- WCu [R-3m]: PBEsol formation energy per atom 0.41 eV per atom
- Sr₂SnNbO₆ (strontium tin niobium oxide) [P4/mmm]: MACE-MPA-0 (machine-learned potential) formation energy per atom -2.61 eV per atom
- SiIn [Fm3̄m]: PBE+D3(BJ) (remark: doubtful: it includes the strain energy of another functional's geometry) formation energy per atom 0.41 eV per atom
- NbMo₂CN₂ [P3m1], shear strain of +3% between the [0001] and [112̄0] directions: r²SCAN density of states N(E) averaged over approximately EF ± 0.2 eV 0.317 states/eV per atom
- Ti₂Ni₂AlSb (titanium nickel aluminum antimonide) [R3m]: PET-OMat-S (machine-learned potential) mean atomic volume 16.5 Å^3/atom
- alpha-AlF₃ [R3̄c]: GW (G₀W₀@PBEsol) theoretical lowest direct band-gap energy E_dir 12.49 eV [experiment: band gap 11.0 eV (approximate value)]
- Cd₆SSe₂Te₃ [Cm]: PBEsol (remark: doubtful: it includes the strain energy of another functional's geometry) formation energy per atom -0.44 eV per atom
- LuTe (lutetium telluride) [P6₃/mmc]: PBE+D3(BJ) formation energy per atom -1.19 eV per atom
- tetragonal Ruddlesden-Popper Sr3Hf2O7 [I4/mmm], at 10 GPa: HSE06 theoretical band gap Eg 5.26 eV
- Ti₂ZrMoC₄ (titanium zirconium molybdenum carbide) [C2/m], -1% biaxial strain parallel to (001): LDA mean atomic volume 10.3 Å^3/atom
- InGa₂AlO₆ (indium gallium aluminum oxide) [R3]: PBE formation energy per atom -1.96 eV per atom
- Zn₂SeTe [P3m1], -1.5% biaxial strain parallel to (112̄0): PET-MAD-S 1.6 (machine-learned potential) (remark: without LO-TO splitting) highest optical phonon frequency at Γ 215 1/cm